- SrLa2YRu (#123): HSE06 (remark: doubtful: it includes the strain energy of another functional's geometry) ΔHf -0.19 eV/atom
- Sr5Ca3N4Se (Cm): PBEsol ΔHf -0.86 eV/atom
- In4AuSb5 (Imm2): SCAN+rVV10 (remark: doubtful: it includes the strain energy of another functional's geometry) ΔHf -0.08 eV/atom
- Pt4SiGe3 (#25): SevenNet-l3i5 (machine-learned potential) (remark: doubtful: it relaxed to a cell whose proportions differ from the given one's by over 8%) ΔHf 0.29 eV/atom
- Ba3NiO4 (R-3c): r2SCAN ΔHf -2.37 eV/atom
- Y2ZrN2 (#166): HSE06+D3(BJ) ΔHf -1.57 eV/atom
- Sc2HfPt3 (#71): r2SCAN ΔHf -1.29 eV/atom
- Sr2Pt2Si3Ge3 (#5): r2SCAN ΔHf -0.67 eV/atom
- Fe3SnAl2 (#123): PBEsol ΔHf -0.14 eV/atom
- Zr2Pt2GaP (I-42d): PBEsol ΔHf -1.01 eV/atom
- Hf3TiBi2P2 (#156): PBEsol ΔHf -0.87 eV/atom
- In2Al2As3Sb (#38): HSE06 (remark: doubtful: it includes the strain energy of another functional's geometry) ΔHf -0.40 eV/atom
- Cs2La2ZnCdS6 (#38): r2SCAN ΔHf -1.77 eV/atom
- Sr2AlGa3S4Se4 (#6): PBEsol+D3(BJ) (remark: doubtful: it includes the strain energy of another functional's geometry) ΔHf -1.20 eV/atom
- NaGeP (#160): N12 ΔHf -0.24 eV/atom
- ZrPt6Si4 (P-6m2): mBEEF ΔHf -0.84 eV/atom